Simulation summary

| formula | symmetry | method | shear modulus G [GPa] | E-modulus [GPa] |
|---|---|---|---|---|
| GeH3Na | R3m, rhombohedral | r²SCAN | 6 | 16 |